Ga(OH)2F (space group P212121), (100) surface, against: InP | band alignment (HSE06, as a correction to r2SCAN+rVV10) (remark: about 0.6 eV more on a face of like energy) | barrier for holes from InP by HSE06 at the most stable face 3.81 eV
Cs2AgNbS4 (space group No. 70), (001) surface plane, against: InP | band alignment (HSE06, as a correction to r2SCAN+rVV10) (remark: about 0.6 eV less on a face of like energy) | barrier for holes from InP by HSE06 at the most stable face -0.43 eV | limiting barrier from InP by HSE06 -0.43 eV